Calculations on Co2 Y2 Zn3 in C2/m, No. 12 with DFT-r2SCAN (remark: metallic, and in good metals electrons carry most of the heat) yield a Pugh's ratio B/G of 2.24, a longitudinal sound velocity of 4.61 km s⁻¹, a transverse elastic wave velocity vt of 2.44 km s⁻¹, an average speed of sound of 2.73 km s⁻¹, a Debye temperature of 313 K and a minimum lattice thermal conductivity of 0.78 W/m-K.
Calculations on Co1 Nd2 O14 S2 Te2 in P-1, No. 2 with r2SCAN+U yield a Pugh's ratio B/G of 2.09, a longitudinal sound velocity of 3.93 km s⁻¹, a transverse elastic wave velocity vt of 2.13 km s⁻¹, an average speed of sound of 2.37 km s⁻¹, a Debye temperature of 290 K and a minimum lattice thermal conductivity of 0.77 W/m-K.